Calculated properties

With r2SCAN, we obtain for Bi2ZnTi4(4 1 1) (space group I4/mcm) a work function of 3.88 eV.

With r²SCAN+rVV10, we obtain for In6HgTe4(1 1 -1) (space group P-1) a work function of 4.51 eV.

With r2SCAN, we obtain for the (102) surface of BaAgIn6 (space group P4/mmm) a work function of 3.93 eV.

Calculations on WSc2C2(1 0 -1) (space group C2/c) with r2SCAN yield a work function of 3.52 eV.

Calculations on TlTh2(1 0 1) (space group I4/mcm) with r2SCAN yield a work function of 3.25 eV.

Calculations on CuY2Ge3(1 1 3) (space group Fmmm) with r²SCAN+rVV10 yield a work function of 4.15 eV.

Calculations on AlOs5Hf4(1 1 1) (space group P4/mmm) with r2SCAN yield a work function of 4.42 eV.

With r²SCAN+D4, we obtain for La2Ge2Se(01-12) (space group R-3m) a work function of 3.45 eV.

Calculations on Ga3Nb5(2 1 0) (space group I4/mcm) with PBEsol yield a work function of 4.28 eV.

Calculations on Rh2SrP2(1 0 5) (space group I4/mmm) with r2SCAN yield a work function of 3.24 eV.

With r2SCAN, we obtain for Nd5AsS5(0 1 0) (space group C2/m) a work function of 2.90 eV.

With r²SCAN+rVV10, we obtain for the (110) surface of PrPd2Sn4 (space group Cmcm) a work function of 4.37 eV.